When the removal of one surface atom as Ru(g) on clean RuAl(110) surface after uptake of 4.0 I atoms/nm² (in-plane supercell area: 1.00 nm2) is calculated with rev-vdW-DF2//r²SCAN+rVV10 (remark: not checked against measurements; an upper bound; r2SCAN+rVV10's magnetism here may be an artefact), the ΔE$_{removal}$ at the most favorable site found, with any ligands drawn from the surface is 7.84 eV.
We ran B2GP-PLYP-D3(BJ)//ωB97X-D3(BJ) on the gas-phase dissociative ionization e⁻ + GaF3(PMe3) → GaF3⁺ + PMe3 + 2 e⁻ (remark: not checked against measurements) and found that its 0 K thermochemical threshold energy is 15.81 eV.
When MoCl5 adsorbed on a full inhibitor layer of CF3COOH (bound by CF3COOH + NH2* → C2O2F3* + NH3; 3.4 per nm²), less one molecule per cell, on amorphous Si$_{3}$N$_{4}$ film surface with NH$_{2}$ and NH site densities of 4.3 and 4.3 nm⁻², respectively (1.16 nm² periodic slab model) is calculated with HSE06-D3(BJ)//r²SCAN+rVV10 (remark: not checked against measurements; one patch of a glass that a learned potential made; the slab has a lower form), the E$_{ads}$ of the molecule (negative = bound) is -1.14 eV.
When an O atom (bonded to 2 In and 2 Zn at 1.92 to 2.12 Å) in amorphous InGaZnO4 of low density (5.53 g/cm³) (defect-free, quenched sample 2) is calculated with HSE06 on r²SCAN geometries (remark: such values missed their lab check; a learned potential made the glass), the C_Q (e²qQ/h) of ¹⁷O is -1.62 MHz.
When a surface Mo atom (bonded to 10 Mo, and to Si of the adsorbate; level with the adsorbate-free surface's top heavy atom) beside reacted SiF4 (split into F3Si (on Mo) and F (on Mo)) on bare Mo(110) (coverage 0.89 per nm²) is calculated with r²SCAN on r²SCAN+rVV10 geometries (remark: other products may be lower), the ground-state QTAIM charge of Mo is 0.02 e and the QTAIM charge of Mo in the presence of the core hole, including the hole's charge is -0.47 e.
We ran RPBE ΔSCF on r²SCAN+rVV10 geometries on an O atom (bonded to O, and to Al and Ni of the surface; one of 2 alike) of intact adsorbed O3 on clean NiAl(110) (adsorbate coverage of 1.08 per nm²) (remark: not checked against measurements; at best metastable, as a reacted form is lower) and found that its O 1s BE shift vs. O bound to O in O$_{3}$(g), with the adsorbate-free surface's work function added is -5.55 eV.
We ran ωB97X-D3(BJ) on gaseous Ta(vinyl)Cl4 (name: tetrachloro(vinyl)tantalum) and found that its E$_{ZPE}$ is 1.297 eV.
We ran RPA@PBEsol//r²SCAN+rVV10 on graphene-adsorbed H$_{2}$S (free-standing sheet, no substrate) (molecular adsorption, coverage 0.77 nm⁻²) and found that its adsorption energy E$_{ads}$ (negative = exothermic) is -0.15 eV.
We ran HSE06 on Al replacing La (AlLa) in hexagonal lanthanum oxide (P-3m1) (net magnetization 0 μB (q = 0), 1 μB (q = -1)) (remark: depends on the cell's size) and found that its (0/−) thermodynamic transition level above the valence band edge is 4.81 eV and its (0/−) thermodynamic transition level below the conduction band edge is 0.43 eV.
When the bimolecular gas-phase exchange TiI4 + SiH2Cl2 → TiClI3 + SiH2ClI is calculated with transition-state theory with Eckart tunneling on PBE0-D3(BJ)//ωB97X-D3(BJ) (remark: not checked against measurements), the common logarithm of the high-pressure limiting rate coefficient in cm³ molecule⁻¹ s⁻¹ at 100 °C is -27.5, the common logarithm of the high-pressure limiting rate coefficient in cm³ molecule⁻¹ s⁻¹ at 200 °C is -24.7, the common logarithm of the high-pressure limiting rate coefficient in cm³ molecule⁻¹ s⁻¹ at 300 °C is -22.9 and the common logarithm of the high-pressure limiting rate coefficient in cm³ molecule⁻¹ s⁻¹ at 400 °C is -21.6.
We ran r²SCAN on W solutes at the symmetric Σ7 (21-30)[0001] tilt boundary in hcp Ru (Ru-site substitution, solute areal density 1.64 nm⁻²) and found that its shortest tungsten-ruthenium distance is 2.60 angstrom, its Bader charge on the tungsten solute is 0.86 e and its dilation normal to the GB plane relative to the clean GB is 0.02 angstrom.
When cyclo[C(O)CCHCHCCHCHCH$_{2}$]* → CCHCHCCHCHCH$_{2}$CO* on Rh(211) is calculated with r²SCAN+rVV10//rev-vdW-DF2 (remark: not checked against measurements; the slab's lower magnetic state isn't used), the reaction energy E$_{rxn}$, non-interacting separate adsorbates is -1.14 eV.
When gas-phase CO⁺ formation via e⁻ + Ru(CO)$_{2}$(N$_{2}$) → Ru(CO)(N$_{2}$) + CO⁺ + 2e⁻ is calculated with CCSD(T)//ωB97X-D3(BJ) (remark: not checked against measurements), the 0 K thermochemical threshold energy is 15.92 eV.
When the gas-phase reaction SiCl3(OiPr) → SiCl2(OiPr) + Cl is calculated with a collision-limit estimate on CCSD(T)//PBE0-D3(BJ) (remark: not checked against measurements), the log10(k∞,max/s⁻¹) at 200 °C is -33.9, the log10(k∞,max/s⁻¹) at 300 °C is -24.9 and the log10(k∞,max/s⁻¹) at 400 °C is -18.6.
We ran HSE06 on the O–vacancy complex (OP–VIn) in indium phosphide (lowest-energy configuration for each charge state) and found that its charge-state -1 relaxation volume, Fermi level pinned to the valence band edge is -27.3 Å3, its defect relaxation volume in charge state -1 at E$_{F}$ = E$_{CBM}$ is -41.5 Å3, its biaxial strain coefficient of the defect formation energy ((001) plane, tensile positive), lowest value over all orientations, charge state -1, Fermi energy at the valence-band edge is 91 meV/%, its (dE_f/dε_∥)_max over orientations, (001) biaxial strain, tension positive, q = -1, E$_{F}$ = E$_{VBM}$ is 119 meV/%, its strain derivative of the defect formation energy for uniaxial stress along [110] (tensile strain positive), charge state -1, E$_{F}$ at the VBM, minimum over defect orientations is 22 meV/% and its strain coefficient of the formation energy (tension positive) for uniaxial loading along [110] with free lateral relaxation, most positive over orientations, charge -1, Fermi level at E$_{V}$ is 96 meV/%.
We ran PBEsol on r²SCAN geometries on an additional tin atom in the amorphous Ti$_{42}$C$_{17}$N$_{41}$ matrix (geometry-optimized from the largest cavities, site average) (remark: not checked against measurements; a learned potential made the glass; the glass settled further at some sites) and found that its E$_{sol}$ (ref. bulk Sn) is 0.76 eV.
We ran RPBE//r²SCAN+rVV10 on an inhibitor layer of (dimethylamino)dimethyl(octyl)silane (bound by SiMe2(nOct)(NMe2) → SiC12H28N* + ½ H2) on pristine Cu(111) (1.48 nm² periodic slab model) (remark: r2SCAN+rVV10 missed its lab check on layers' densities and losses) and found that its areal density at saturation (limit: no sites left, or further molecules bound more than 0.6 eV less strongly than the first) is 2.0 molecules per nm².
When the aqueous conversion of [Ni(OH)2(H2O)4] (octahedral, triplet) to [Ni(OH)2(H2O)2] (square planar, triplet) (water gained or lost referenced to the liquid) is calculated with LC-ωPBE-D3(BJ)/SMD//B3LYP-D4 with no outer waters (remark: not checked against measurements), the ΔG° at 25 °C is -2.6 kJ/mol.
When an adlayer of Me-amd on Al/Rh-terminated RhAl(110) (1.01 nm² cell, Me-amd: N,N'-dimethylacetamidinate) is calculated with RPBE//rev-vdW-DF2 (remark: not checked against measurements; a forced packing, past saturation), the adsorbate formation energy, averaged over all adsorbates at 4.9/nm², with respect to CH$_{4}$(g), NH$_{3}$(g) and H$_{2}$(g) is 7.20 eV.
When polar orthorhombic (Pca21) HfO$_{2}$ with Ce on 9.38% of the cation sites (zero external stress, single Hf$_{29}$Ce$_{3}$O$_{64}$ SQS cell, concerted ferroelectric switching via tetragonal geometry) is calculated with r²SCAN+rVV10, the V$_{TS}$ per cation is 33.85 Å3 and the calculated bandgap energy (at the transition state) is 2.53 eV.
When the Si-terminated (021) surface of C49-TiSi$_{2}$ containing one Pt-on-Ti point defect at a depth of 1.3 Å (axes a < c < b, Pt relaxes off the site) is calculated with r²SCAN+rVV10 on rescaled rev-vdW-DF2 geometries (remark: the same calculation in rev-vdW-DF2 missed its lab check on pure metals; the real surface would probably be partly covered by its own adatoms), the formation energy of substitutional Pt on the Ti site (referenced to the elemental solids) is 1.26 eV and the E$_{seg}$ (vs. equivalent site 4.5 Å deep, negative when this site is preferred) is -1.32 eV.
When an F atom (bonded to Hf of the surface; accepting an H bond from O; one of 2 alike) of reacted F2 (split into 2 × F (on Hf)) on hydroxylated m-HfO$_{2}$(-111) with terminal and bridging OH coverages of 2.3 and 2.3 nm⁻² (adsorbate coverage of 0.76 per nm²) is calculated with PBEsol ΔSCF on r²SCAN+rVV10 geometries (remark: not checked against measurements; other products may be lower), the ΔE$_{B}$(F 1s) relative to F-bound F in F$_{2}$ gas is -7.60 eV.
We ran PBEsol on r²SCAN+rVV10 geometries on a ZrO$_{2}$(100) thin-film capacitor (tetragonal P42/nmc polymorph) with Si-terminated CoSi$_{2}$(001) electrodes at zero bias (short circuit) (8 cation planes thick, clamped to the polar phase's lattice, pseudocubic indices, fourfold axis in the plane along the polar phase's long axis, fluorite-type CoSi2 strained to fit the film, abrupt single-domain model) (remark: not checked against measurements; the film's middle turned polar) and found that its E(capacitor) − E(same capacitor, polar film) is 3 meV per formula unit.
When a vacancy on the Al sublattice (VAl) in α-alumina (R-3c) (charge +2, spin 3/2, about C1 symmetry, nucleus: O with 4 Al at 1.86 to 2.06 Å, 2.29 Å from the atom with the most spin) is calculated with PBEsol on HSE06 geometries (remark: a lower, rearranged state exists; the state is in doubt), the isotropic hyperfine interaction with the oxygen-17 nucleus is -7.98 MHz, the anisotropic part b of the ¹⁷O hyperfine interaction (A∥ = a$_{iso}$ + 2b) is -8.95 MHz, the oxygen-17 quadrupole coupling constant (QCC) is 3.36 MHz and the Voronoi atomic spin population ρ is 0.164 electrons.
When the reaction C2H2* → 2 CH* on Al-terminated γ-TiAl(110) is calculated with RPBE//rev-vdW-DF2 (remark: not checked against measurements), the reaction energy E$_{rxn}$, non-interacting separate adsorbates is -0.39 eV.
When the reaction O-H* + Ru(tmm)(CO)3 → O-Ru(CO)3(tmm·H)* (Ru(tmm)(CO)3 = tricarbonyl(trimethylenemethane)ruthenium) at a full inhibitor layer of trimethoxy(propyl)silane (bound by Si(nPr)(OMe)3 + H* → SiC5H13O2* + CH4O; 2.0 per nm²) on amorphous TiO$_{2}$ surface bearing 4.1 OH groups per nm² (lateral cell area 1.46 nm², under 10 Pa of gas) is calculated with transition-state theory on optB88-vdW//r²SCAN+rVV10 (remark: not checked against measurements; one patch of a glass that a learned potential made; with estimated vibrations), the base-10 logarithm of the unimolecular rate constant from the adsorbed state in s⁻¹ at 250 °C is -6.0.
We ran scalar-relativistic ωB97M-V on a two-atom system of uncharged H and Mo in free space (lowest electronic state found, relative to the separated-atom limit) (remark: not checked against measurements) and found that its interatomic potential at 0.05 Å is 8004.5 eV, its interatomic potential at 0.07 Å is 5010.8 eV, its interatomic potential at 0.1 Å is 2933.9 eV, its interatomic potential at 0.125 Å is 2036.2 eV, its interatomic potential at 0.15 Å is 1477.9 eV and its interatomic potential at 0.2 Å is 861.1 eV.
We ran PBEsol ΔSCF on r²SCAN geometries on a Ta atom (bonded to 5 N at 2.29 to 2.37 Å, 1 Ta at 2.82 Å and 1 Hf at 3.16 Å; in the electrode's outer plane) in a stack of monoclinic HfO2(001) between TaN(001) electrodes (remark: atoms' shifts narrowly missed their lab check; one small model of the interface; the stack has a lower, rebuilt form) and found that its Ta 4f binding-energy shift from gaseous TaF$_{5}$ (Fermi-level reference for the solid, vacuum-level reference for the gas) is -11.73 eV, its ΔBE (Ta 4f, vs. electrode-interior mean) is -0.23 eV, its tantalum 4f binding energy shift excluding final-state screening, measured from the average line inside the electrode is -0.17 eV and its final-state (screening) contribution to the Ta 4f binding-energy shift, referenced to the electrode-interior average is -0.06 eV.
We ran r²SCAN on r²SCAN+rVV10 geometries on a surface O atom (bonded to H and Si, and to P of the adsorbate; donating an H bond to O; level with the adsorbate-free surface's top heavy atom) beside intact adsorbed PF5 on α-cristobalite SiO2(101) with 4.9 single silanols per nm² (coverage 0.61 per nm²) (remark: at best metastable, as a reacted form is lower) and found that its ground-state QTAIM charge of O is -1.48 e and its QTAIM charge of O in the presence of the core hole, including the hole's charge is -0.93 e.
We ran ωB97M-V/C-PCM//B3LYP-D4 on the H$_{2}$SO$_{4}$-induced splitting of the Si–N bond in a water-solvated silicon nitride cluster (Si(NH$_{2}$)$_{3}$-NH$_{2}$) (associative mechanism, not the lowest pathway located, 3 additional explicit waters, preformed etchant complex at 1 mol/L) (remark: this method missed its lab check; ωB97M-V's Si-N barriers are far below those from measured etch rates) and found that its Gibbs energy of activation at 25 °C taken as the largest increase from the reactants or any preceding minimum is 35.9 kJ/mol.
When Si-Ge bond breaking by F⁻(aq) in SiGe modeled as a SiH(GeH$_{3}$)(SiH$_{3}$)-GeH$_{3}$ cluster (microsolvated by 3 extra waters, 1 mol/L etchant, associative route) is calculated with PBE0-D3(BJ)/SMD//B3LYP-D4 (remark: this method missed its lab check; the change with temperature is unreliable; ωB97M-V's barriers for Ge and SiGe are far above those from measured etch rates), the log₁₀(k$_{TST}$/s⁻¹) per bond (80 °C, [etchant] = 1 M) is -4.2.
We ran HSE06 on interstitial O near the interface of amorphous SiO2 on amorphous InGaZnO4 (0.4 Å into the amorphous InGaZnO4 from interface 2, bonded to 1 O + 1 Si at charge +1, bonded to 1 Si + 1 Zn at charge -2) (remark: one site in one model; shallow levels aren't counted; the defect moves or rebonds away from this site) and found that its thermodynamically stable charge state with E$_{F}$ at the valence band maximum of amorphous InGaZnO$_{4}$ is 1 e and its thermodynamically stable charge state for E$_{F}$ at the a-InGaZnO$_{4}$ CBM is -2 e.